Simulation summary

## a shorted capacitor of polar (Pca21) ZrO2 (001) between Mo(110) electrodes, 8 cation planes thick, bcc Mo strained to fit the film, abrupt single-domain model, polarization counted from cubic fluorite, with 1/2 O removed for each outermost cation at its top interface, polarized toward the top interface, at the interface that the polarization points toward
r2SCAN+rVV10 results
remark: not checked against measurements; the film reconstructed here
O(film)–Mo(electrode) contacts per unit interface area: 6.3 per nm²
shortest contact distance between film O and electrode Mo atoms: 2.15 Å
average contact length d_avg from oxygen in the film to molybdenum in the electrode: 2.21 Å
Zr(film)–Mo(electrode) contacts per unit interface area: 28.8 per nm²
shortest contact distance between film Zr and electrode Mo atoms: 2.70 Å
average contact length d_avg from zirconium in the film to molybdenum in the electrode: 3.18 Å